Simulation summary

## the gas-phase reaction La(hfac)3 → La(hfac)2 + hfac, hfac: hexafluoroacetylacetonato
a collision-limit estimate on ωB97M(2)//PBE0-D3(BJ) results
remark: not checked against measurements
log10 k_∞ (s⁻¹), upper bound, 200 °C: -31.1
log10 k_∞ (s⁻¹), upper bound, 300 °C: -21.9
log10 k_∞ (s⁻¹), upper bound, 400 °C: -15.4

## amorphous Si3N4 with surface densities of 4.3 NH2 and 4.3 NH per nm², reaction N-H* + Ru(C6H6)(chd) → N-Ru(C6H6)(chd·H)* (Ru(C6H6)(chd) = (benzene)(1,3-cyclohexadiene)ruthenium), 1.16 nm² surface unit cell, gas-phase pressure of 10 Pa
transition-state theory on optB88-vdW//r2SCAN+rVV10 results
remark: r2SCAN+rVV10 missed its lab check on sticking probabilities; a lower path may exist; its edge-sharing tetrahedra may be unusually reactive; one patch of a glass that a learned potential made; other bonds change too; the product can fall back, so it assumes a further step that takes 1 s; the slab has a lower form
log10 of the site-normalized net reaction rate in s⁻¹ at 150 °C, with competing channels neglected: -12.9
log10 of the site-normalized net reaction rate in s⁻¹ at 250 °C, with competing channels neglected: -13.4
log10 of the site-normalized net reaction rate in s⁻¹ at 350 °C, with competing channels neglected: -13.7
log10 of the site-normalized net reaction rate in s⁻¹ at 450 °C, with competing channels neglected: -13.9

## hexagonal carborundum [P6_3mc, no. 186], interstitial Si at the C core of the basal 30° Shockley partial, 4H polytype, Burgers vector 1/3⟨1-100⟩, line along ⟨11-20⟩, glide plane (0001), core structure: glide set, with its core atoms paired along the line, one defect per 12.3 Å of line
DFT (r2SCAN) results
remark: this method missed its lab check in Si; the core shifts or is rebuilt, so it depends on the defects' spacing
defect–dislocation binding energy at E_F = E_V + 0.44 eV, positive for attraction: 5.45 eV
defect–dislocation binding energy at E_F = E_V + 1.85 eV, positive for attraction: 7.22 eV

## gaseous Ga(OMe)3, name: trimethoxogallium
ωB97M-V//ωB97X-D3(BJ) results
energy change on relaxation and rearrangement of the cation after vertical ionization: -1.29 eV

## zinc-blende InAs [F-43m], interstitial H, charge +1
DFT (PBEsol) results
distance between H and its nearest As neighbour: 1.55 Å
distance between H and its nearest In neighbour: 2.12 Å
H–In distance (2nd to 4th nearest In atoms): 3.34 Å

## isolated neutral Al–Mn atom pair, lowest state found, referenced to the free atoms
scalar-relativistic CCSD(T) results
remark: not checked against measurements
interatomic potential at 2 Å: 1.254 eV
interatomic potential at 2.2 Å: 0.339 eV

## Zn and Zr co-doped wurtzite AlN (25% and 25% of cation sites, respectively), fully relaxed Al24Zn12Zr12N48 supercell, one special quasi-random structure
r2SCAN+rVV10 results
density: 4.671 g cm⁻³
effective polar phonon frequency perpendicular to c: 547 cm-1
effective polar phonon frequency (∥ c): 388 cm-1

## isolated neutral N–Pt atom pair, lowest state found, referenced to the free atoms
scalar-relativistic LDA results
remark: not checked against measurements
interatomic potential at 0.2 Å: 8547.1 eV
interatomic potential at 0.25 Å: 5264.0 eV
interatomic potential at 0.3 Å: 3427.2 eV
interatomic potential at 0.35 Å: 2296.6 eV
interatomic potential at 0.4 Å: 1589.5 eV
interatomic potential at 0.45 Å: 1134.3 eV

## SiFI3(ads) → SiI3(ads) + F(ads) on Si-terminated CoSi2(111)
harmonic transition-state theory on RPBE//rev-vdW-DF2 results
remark: a lower path, on which other bonds change too, may exist; only an estimate, as no saddle converged; further bonds break past the saddle
lg(k_rev/s⁻¹) at 300 °C, site-normalised, unit coverages: -4.0
log10 of the reactive sticking coefficient at 300 °C: -19.7

## a-TiO2 with a surface OH coverage of 4.1 per nm², reaction O-[C4H12NSi]* + HfCl4 → O-HfCl3* + [C4H12NSi]Cl* at a full inhibitor layer of bis(dimethylamino)dimethylsilane (bound by SiMe2(NMe2)2 + H* → SiC4H12N* + C2H7N; 2.0 per nm²), surface cell area 1.46 nm²
rev-vdW-DF2//r2SCAN+rVV10 results
remark: not checked against measurements; one patch of a glass that a learned potential made
E_TS − E(separated reactants): 0.00 eV
activation barrier from the adsorbed state: 0.92 eV
energy change of reaction from isolated reactants to adsorbed products: -0.52 eV

## P42/nmc tetragonal Hf0.5Zr0.5O2 containing 12.5% yttrium and 12.5% tantalum on the metal sites, fully relaxed Hf12Zr12Y4Ta4O64 supercell, one special quasi-random structure
r2SCAN+rVV10 results
effective CN of Y: 7.7
average bond length of Y: 2.312 Å
effective CN of Hf: 6.8
average bond length of Hf: 2.147 Å
effective CN of Zr: 6.6
average bond length of Zr: 2.149 Å

## amorphous Al2O3 with 7.2 OH per nm², reaction [C4H9O3P]H* + HfCl4 → [C4H9O3P]HfCl3* + HCl at a full inhibitor layer of butylphosphonic acid (bound by BuPO3H2 + OH* → PC4H10O3* + H2O; 5.4 per nm²), 1.11 nm² cell
rev-vdW-DF2//r2SCAN+rVV10 results
remark: not checked against measurements; from a constrained structure, not a true saddle; one patch of a glass that a learned potential made; the reference layer relaxed to a lower form; the slab has a lower form; the top may be a constrained point on the way into the layer
E_TS − E(separated reactants): 0.43 eV